{"formula": "CoGe2", "sg": "Cmce", "xc": "PBE+rVV10L", "density of states within about 0.4 eV of the Fermi energy [states/eV per atom]": 0.407}
{"formula": "MnPS4", "sg": "C2/m", "xc": "rVV10", "density of states within about 0.4 eV of the Fermi energy [states/eV per atom]": 0.301, "spin polarisation near the Fermi level [%]": 50.04, "largest single-site spin moment (m_max) [Bohr magnetons]": 3.429}
{"formula": "bcc Si", "sg": "Im-3m", "xc": "rev-vdW-DF2", "density of states within about 0.4 eV of the Fermi energy [states/eV per atom]": 0.469, "total energy with respect to the Pm-3m structure [meV/atom]": 202.7}
{"formula": "VN", "sg": "P63/mmc", "xc": "PBE", "density of states within about 0.4 eV of the Fermi energy [states/eV per atom]": 0.457}